formula	symmetry	case	functional	result
IrAl4Ge	I41/amd	(112) surface, ending in Al over Al and IrGe	r2SCAN	outer atoms move out from slab middle (Al) -0.20 Å
W2SrO6	C2/m	(111)-oriented surface, top layer 2 O, then W, from the bulk band edges	r2SCAN+U	electron affinity 3.2 eV